Calculated properties

SrSmNi2O5 in Pmma
functional: PBE+U
ΔH_f: -2.29 eV atom⁻¹

Zr3CoSi3 in C2/m
functional: DFT-r2SCAN
volume: 16.4 Å³ per atom